Calculated properties

With r²SCAN+U, we obtain for Co36O37 in P3m1 a density of 5.17 g/cm³.

With r²SCAN, we obtain for Ca2PdAg in P4/mmm a density of 5.25 g/cm³, an energy above competing phases of 24 meV/atom, a cohesive energy of 3.27 eV/atom and a states at Fermi level of 0.41 per eV per atom.

With r²SCAN+rVV10, we obtain for Pt2Al3 in P-3m1 a density of 9.88 g/cm³, an energy above competing phases of -58 meV/atom, a cohesive energy of 5.75 eV/atom and a states at Fermi level of 0.17 per eV per atom. In experiments on Pt2Al3 (phase not stated), the density is 9.862 g/cm³ (phase stable below 1794 K, X-ray).

Calculations on LaIr2In7 in I4/mmm with r²SCAN yield a density of 9.37 g/cm³, an energy above competing phases of 29 meV/atom, a cohesive energy of 3.92 eV/atom and a states at Fermi level of 0.52 per eV per atom.

With r²SCAN+rVV10, we obtain for Zn5Te4Se in I-4 a density of 5.66 g/cm³, an energy above competing phases of 9 meV/atom and a cohesive energy of 2.70 eV/atom.

With r²SCAN, we obtain for Sr5In3 in I4/mcm a density of 4.09 g/cm³, an energy above competing phases of 10 meV/atom, a cohesive energy of 2.48 eV/atom and a states at Fermi level of 0.72 per eV per atom.

Calculations on RuCd8In15Ge8As32 in I-4 with r²SCAN+rVV10 yield a density of 5.62 g/cm³, an energy above competing phases of 44 meV/atom, a cohesive energy of 3.14 eV/atom and a states at Fermi level of 0.12 per eV per atom.

With r²SCAN, we obtain for Sr2Ta5O9 in P4/mmm a density of 9.86 g/cm³, an energy above competing phases of 48 meV/atom, a cohesive energy of 7.12 eV/atom and a states at Fermi level of 0.13 per eV per atom.

With r²SCAN, we obtain for Ti3Ag2 in I4/mmm a density of 6.96 g/cm³, an energy above competing phases of 46 meV/atom, a cohesive energy of 3.96 eV/atom and a states at Fermi level of 0.72 per eV per atom.

With r²SCAN, we obtain for Ca7Cu16ZnS16 in C2 a density of 4.60 g/cm³, an energy above competing phases of 47 meV/atom and a cohesive energy of 4.14 eV/atom.

Calculations on zinc silicon nitride in Pmc21 with r²SCAN yield a density of 4.92 g/cm³, an energy above competing phases of 53 meV/atom and a cohesive energy of 4.84 eV/atom.

With vdW-DF-cx, we obtain for TiS3 in P21/m a density of 3.32 g/cm³ and an energy above competing phases of -53 meV/atom. Measurements on it find a density of 3.22 g/cm³ (pycnometry).

With r²SCAN+U, we obtain for Hf2SnO6 in C2/m a density of 9.29 g/cm³ and an energy above competing phases of 81 meV/atom.

With r²SCAN, we obtain for TbHfN2 in R-3m a density of 11.69 g/cm³, an energy above competing phases of -25 meV/atom and a states at Fermi level of 0.21 per eV per atom.

Calculations on Ti10Ga3Sb3 in Fmm2 with r²SCAN yield a density of 6.32 g/cm³, an energy above competing phases of 3 meV/atom, a cohesive energy of 4.52 eV/atom and a states at Fermi level of 0.58 per eV per atom.

Calculations on Li2V12O29 in C2/m with r²SCAN+U yield a density of 3.61 g/cm³, an energy above competing phases of 40 meV/atom and a states at Fermi level of 0.08 per eV per atom.

Calculations on Cd5TeSe4 in P3m1 with r²SCAN+rVV10 yield a density of 5.64 g/cm³, an energy above competing phases of 12 meV/atom and a cohesive energy of 2.66 eV/atom.

Calculations on ZrTa3C4 in I4/mmm with r²SCAN yield a density of 12.30 g/cm³, an energy above competing phases of 16 meV/atom, a cohesive energy of 8.25 eV/atom and a states at Fermi level of 0.29 per eV per atom.

With r²SCAN+D4, we obtain for ZrNb2Te6 in C2/m (without spin polarization) a density of 6.75 g/cm³ and a states at Fermi level of 0.688 per eV per atom.

Calculations on Ti5Te4 in I4/m with r²SCAN yield a density of 5.97 g/cm³, an energy above competing phases of -83 meV/atom, a cohesive energy of 4.40 eV/atom and a states at Fermi level of 0.52 per eV per atom.

Calculations on GaAlAsP in R3m with r²SCAN+rVV10 yield a density of 3.93 g/cm³, an energy above competing phases of 32 meV/atom and a cohesive energy of 3.90 eV/atom.

With r²SCAN+rVV10, we obtain for Sr2Pt2Si in C2/c a density of 8.68 g/cm³, an energy above competing phases of 46 meV/atom, a cohesive energy of 5.13 eV/atom and a states at Fermi level of 0.41 per eV per atom.

Calculations on Ba2GeP2 in P21/c with r²SCAN+rVV10 yield a density of 4.62 g/cm³, an energy above competing phases of -33 meV/atom and a cohesive energy of 4.19 eV/atom.

With r²SCAN, we obtain for ZrCl in R-3m (no spin) a density of 4.47 g/cm³, a cohesive energy of 5.01 eV/atom and a states at Fermi level of 0.215 per eV per atom.